Q: What does r²SCAN give for orthorhombic Mg3Rh3In2 (Pmmm, no. 47)?
A: The plasma frequency ωp is 4.46 eV, the Fermi velocity vF (rms) is 6.45 ×10⁵ m/s, the resistivity–mean free path product (ρλ) is 17.0 ×10⁻¹⁶ Ω m², the lowest free-carrier plasma energy is 3.67 eV, the largest principal plasma frequency is 4.87 eV and the best-axis ρλ is 14.4 ×10⁻¹⁶ Ω m².

Task: estimate the r2SCAN+rVV10 result for Ca2GaBi4 (I4/mmm).
Answer: plasma frequency ωp 5.92 eV, Fermi velocity vF (rms) 11.2 ×10⁵ m/s, resistivity–mean free path product (ρλ) 16.9 ×10⁻¹⁶ Ω m², lowest free-carrier plasma energy 2.98 eV, largest principal plasma frequency 6.94 eV and best-axis ρλ 12.7 ×10⁻¹⁶ Ω m²

Q: What does r²SCAN give for In4Sn3 (R-3m)?
A: The plasma frequency ωp is 7.18 eV, the Fermi velocity vF (rms) is 10.2 ×10⁵ m/s, the resistivity–mean free path product (ρλ) is 10.4 ×10⁻¹⁶ Ω m², the lowest free-carrier plasma energy is 6.89 eV, the largest principal plasma frequency is 7.32 eV and the best-axis ρλ is 9.95 ×10⁻¹⁶ Ω m².

Q: What does r²SCAN give for Ca3LaMg8 (R3m)?
A: The plasma frequency ωp is 3.14 eV, the Fermi velocity vF (rms) is 4.13 ×10⁵ m/s, the resistivity–mean free path product (ρλ) is 21.9 ×10⁻¹⁶ Ω m², the lowest free-carrier plasma energy is 3.04 eV, the largest principal plasma frequency is 3.19 eV and the best-axis ρλ is 20.8 ×10⁻¹⁶ Ω m².

Task: estimate the r²SCAN result for hexagonal Zr3RhPdAuZn3 (P-6, no. 174).
Answer: plasma frequency ωp 3.13 eV, Fermi velocity vF (rms) 3.66 ×10⁵ m/s, resistivity–mean free path product (ρλ) 19.6 ×10⁻¹⁶ Ω m², lowest free-carrier plasma energy 2.31 eV, largest principal plasma frequency 4.33 eV and best-axis ρλ 10.9 ×10⁻¹⁶ Ω m²

Q: What does r²SCAN give for Heusler ErPd2In?
A: The plasma frequency ωp is 6.17 eV, the Fermi velocity vF (rms) is 7.69 ×10⁵ m/s and the resistivity–mean free path product (ρλ) is 10.2 ×10⁻¹⁶ Ω m².

Q: What does r²SCAN give for orthorhombic CrMnAs2 (Pmma, no. 51)?
A: The plasma frequency ωp is 3.82 eV, the Fermi velocity vF (rms) is 5.23 ×10⁵ m/s, the resistivity–mean free path product (ρλ) is 18.9 ×10⁻¹⁶ Ω m², the lowest free-carrier plasma energy is 3.33 eV, the largest principal plasma frequency is 4.08 eV and the best-axis ρλ is 16.6 ×10⁻¹⁶ Ω m².

Q: What does r2SCAN+rVV10 give for orthorhombic La2InGaTe5 (Cmc2_1, no. 36)?
A: The plasma frequency ωp is 0.74 eV, the Fermi velocity vF (rms) is 2.30 ×10⁵ m/s, the resistivity–mean free path product (ρλ) is 219 ×10⁻¹⁶ Ω m², the lowest free-carrier plasma energy is 0.61 eV, the largest principal plasma frequency is 0.82 eV and the best-axis ρλ is 199 ×10⁻¹⁶ Ω m².

Q: What does r²SCAN give for orthorhombic MoCrNi6 (Fmmm, no. 69)?
A: The plasma frequency ωp is 2.67 eV, the Fermi velocity vF (rms) is 1.88 ×10⁵ m/s, the resistivity–mean free path product (ρλ) is 14.5 ×10⁻¹⁶ Ω m², the lowest free-carrier plasma energy is 2.52 eV, the largest principal plasma frequency is 2.79 eV and the best-axis ρλ is 13.0 ×10⁻¹⁶ Ω m².

Q: What does r²SCAN give for orthorhombic La2RhCu3 (Pmm2, no. 25)?
A: The plasma frequency ωp is 3.36 eV, the Fermi velocity vF (rms) is 3.73 ×10⁵ m/s, the resistivity–mean free path product (ρλ) is 17.8 ×10⁻¹⁶ Ω m², the lowest free-carrier plasma energy is 2.90 eV, the largest principal plasma frequency is 3.82 eV and the best-axis ρλ is 14.4 ×10⁻¹⁶ Ω m².

Q: What does r²SCAN give for tetragonal Sr2ScPd7P3 (I-4m2, no. 119)?
A: The plasma frequency ωp is 3.07 eV, the Fermi velocity vF (rms) is 4.27 ×10⁵ m/s, the resistivity–mean free path product (ρλ) is 23.6 ×10⁻¹⁶ Ω m², the lowest free-carrier plasma energy is 1.24 eV, the largest principal plasma frequency is 3.65 eV and the best-axis ρλ is 16.7 ×10⁻¹⁶ Ω m².

Task: estimate the r2SCAN+rVV10 result for tetragonal CsCd4Sb3 (P4/mmm, no. 123).
Answer: plasma frequency ωp 0.65 eV, Fermi velocity vF (rms) 2.56 ×10⁵ m/s, resistivity–mean free path product (ρλ) 405 ×10⁻¹⁶ Ω m², lowest free-carrier plasma energy 0.14 eV, largest principal plasma frequency 0.79 eV and best-axis ρλ 280 ×10⁻¹⁶ Ω m²

Q: What does r²SCAN give for tetragonal Ca2RhPt3As4 (P-4m2, no. 115)?
A: The plasma frequency ωp is 3.61 eV, the Fermi velocity vF (rms) is 3.89 ×10⁵ m/s, the resistivity–mean free path product (ρλ) is 17.0 ×10⁻¹⁶ Ω m², the lowest free-carrier plasma energy is 2.89 eV, the largest principal plasma frequency is 3.92 eV and the best-axis ρλ is 13.8 ×10⁻¹⁶ Ω m².

Q: What does r²SCAN give for rhombohedral Sr3MgIr8 (R3m, no. 160)?
A: The plasma frequency ωp is 2.85 eV, the Fermi velocity vF (rms) is 2.83 ×10⁵ m/s, the resistivity–mean free path product (ρλ) is 19.4 ×10⁻¹⁶ Ω m², the lowest free-carrier plasma energy is 2.53 eV, the largest principal plasma frequency is 3.00 eV and the best-axis ρλ is 18.1 ×10⁻¹⁶ Ω m².

Task: estimate the r²SCAN result for orthorhombic Y3Cu4Si4 (Immm, no. 71).
Answer: plasma frequency ωp 3.14 eV, Fermi velocity vF (rms) 5.72 ×10⁵ m/s, resistivity–mean free path product (ρλ) 30.4 ×10⁻¹⁶ Ω m², lowest free-carrier plasma energy 2.43 eV, largest principal plasma frequency 3.89 eV and best-axis ρλ 21.8 ×10⁻¹⁶ Ω m²

Task: estimate the r2SCAN+rVV10 result for rhombohedral AgIn4SbSe8 (R3m, no. 160).
Answer: plasma frequency ωp 0.81 eV, Fermi velocity vF (rms) 2.67 ×10⁵ m/s, resistivity–mean free path product (ρλ) 289 ×10⁻¹⁶ Ω m², lowest free-carrier plasma energy 0.78 eV, largest principal plasma frequency 0.87 eV and best-axis ρλ 258 ×10⁻¹⁶ Ω m²